Computed values

Task: estimate the rev-vdW-DF2 result for Ru(C2H4)Cl3 adsorbed on Al-terminated RuAl(100) (remark: the program warned about an electronic state).
Answer: minimum adsorbate–surface Ru–Al distance 2.46 Å, minimum adsorbate–surface Cl–Al distance 2.26 Å, longest Ru–C bond in the adsorbed species 2.14 Å, C–C bond length in the adsorbate 1.45 Å and longest Ru–Cl bond in the adsorbed species 2.59 Å

Q: What does r2SCAN+rVV10 give for the reaction H* + H* → H2(g) (recombinative desorption) at the two atoms of one dimer (Ge-H and Ge-H) on otherwise clean silicon (001)-(2×1) surface (2.36 nm² slab cell) (remark: other bonds change too; the surface rearranged as it relaxed)?
A: The E_ZPE(TS) − E_ZPE(initial state) is -0.11 eV and the ZPE correction to the reaction energy, with separated products as the final state is -0.14 eV.